{"formula": "SnGeO₄", "sg": "No. 65", "case": "(100) surface plane, 6.5-Å-thick slab", "xc": "GGA-PBEsol", "ionization potential [eV]": 8.18}
{"formula": "HfSSe", "case": "nanosheet", "xc": "GGA-PBEsol", "ionization potential [eV]": 5.70}
{"formula": "Bi3SbS2Te4", "case": "sheet", "xc": "HSEsol", "remark": "doubtful", "ionization potential [eV]": 5.62}
{"formula": "chalcopyrite MgSiAs2", "sg": "I-42d", "case": "(110) surface, 8.4 Å film", "xc": "r²SCAN", "ionization potential [eV]": 5.41}
{"formula": "SnPS₃", "sg": "No. 148", "case": "nanosheet, layer count 1", "xc": "GGA-PBEsol", "ionization potential [eV]": 5.79}
{"formula": "Sn₃SiS₄Se₄", "case": "nanosheet", "xc": "HSE06@PBE", "remark": "doubtful", "ionization potential [eV]": 6.73}
{"formula": "NiClBr", "sg": "No. 160", "case": "nanosheet, 2-layer", "xc": "PBE+D2", "remark": "doubtful", "ionization potential [eV]": 5.41}
{"formula": "BiSbSTe₂", "sg": "No. 160", "case": "nanosheet, 3-layer", "xc": "PBE+D3", "remark": "doubtful", "ionization potential [eV]": 4.55}
{"formula": "monoclinic disilver carbonate", "case": "(001) surface plane, 4.9-Å-thick slab", "xc": "HSE06@PBE", "ionization potential [eV]": 6.85}
{"formula": "wurtzite aluminium nitride", "case": "(10-10) surface plane, 5.4-Å-thick slab", "xc": "GGA-PBE", "ionization potential [eV]": 5.65, "observed": "AlN (P63mc): ionisation energy 9.5 eV (air-exposed epitaxial film, unchanged after sputter and anneal, synchrotron ARUPS)"}
{"formula": "Cd₂SSe", "sg": "No. 156", "case": "(11-20) surface plane, 8.4-Å-thick slab", "xc": "PBE+D3(BJ)", "ionization potential [eV]": 5.94}
{"formula": "NbScSi₂", "sg": "No. 31", "case": "(100) surface plane, 3.7-Å-thick slab", "xc": "rVV10", "ionization potential [eV]": 4.24}
{"formula": "zinc-blende aluminum monophosphide", "case": "(110) surface plane, 5.8-Å-thick slab", "xc": "GGA-PBE", "ionization potential [eV]": 5.58}
{"formula": "MoWS₂Se₂", "sg": "No. 8", "case": "nanosheet, 2-layer", "xc": "DFT-LDA", "remark": "doubtful", "ionization potential [eV]": 5.32}
{"formula": "GaP (gallium monophosphide)", "case": "slab cut parallel to the (110) plane, ca. 10 Å thick", "xc": "GGA-PBEsol", "ionization potential [eV]": 5.32}
{"formula": "Cs₂Rb₂Se₃S₃", "sg": "No. 8", "case": "(010) surface plane, 8.0-Å-thick slab", "xc": "GGA-PBE", "ionization potential [eV]": 4.33}